Zn2CrN3 (space group Cmc21), (100) surface by DFT (r2SCAN) -> surface energy 1.22 J/m2